Simulation summary

Calculations on diffusion of subsurface C toward the stepped Rh(211) surface (C_sub → C_ads at 1.4 atoms nm⁻², minimum-energy sites, subsurface site taken within the first 2.15 Å) with r2SCAN+rVV10 on rescaled rev-vdW-DF2 geometries (remark: the same calculation in rev-vdW-DF2 missed its lab check; the slab may have a lower magnetic state) yield an overall electronic energy barrier (w/o ZPVE) of 0.79 eV.
Calculations on Co on La's site in hexagonal La2O3 (P-3m1) (net spin 5 μB at charge +1 and 4 μB at charge 0) with HISS (remark: such values missed their lab check) yield a luminescence band width at 0 K for capture of an electron by the defect with charge +1 of 0.53 eV.
With LAK on r2SCAN geometries, we obtain for an O atom (bonded to 2 Ga and 2 Zn; 2.93 Å from the defect) at an O vacancy (charge 0; the missing O was bonded to 1 In, 1 Ga and 2 Zn; nearest metals Zn at 1.7 Å, In at 1.7 Å, Zn at 1.8 Å, Ga at 2.4 Å and Ga at 3.6 Å) in non-crystalline In–Ga–Zn oxide with [In]:[Ga]:[Zn] = 1:4:1 (remark: such values missed their lab check; a learned potential made the glass) an oxygen-17 quadrupolar coupling C_Q of -1.53 MHz.
Calculations on CH3OH* → CH3O* + H* on Ru(10-15) with 1.2 2,3-dimethylbutadiene molecules per nm² preadsorbed (1.69 nm² cell, dmbd: 2,3-dimethylbutadiene) with r2SCAN+rVV10//rev-vdW-DF2 (remark: the same calculation in rev-vdW-DF2 missed its lab check on clean surfaces' barriers) yield an activation energy from the adsorbed reactant of 0.49 eV and a transition-state energy relative to the separately adsorbed products of 1.52 eV.